{"formula": "InGaZnO4 in a low-density amorphous state at 5.24 g/cm³", "case": "O atom (bonded to 1 In and 2 Ga; 3.53 Å from the defect) at interstitial H (charge +1; as a hydroxyl; nearest metals Ga at 2.5 Å, Zn at 2.5 Å, Zn at 2.9 Å, In at 3.1 Å and In at 3.4 Å)", "xc": "LAK on r2SCAN geometries", "remark": "such values missed their lab check; a learned potential made the glass", "quadrupole coupling C_Q of ¹⁷O [MHz]": 5.93}